Simulation summary

Q: What does HISS give for the Li_Br^{0} defect in Li2PdBr6 (space group P-31m) (calculated in a cell of 27 atoms) (remark: doubtful)?
A: The calculated largest energy gap near the Fermi level is 1.741 eV.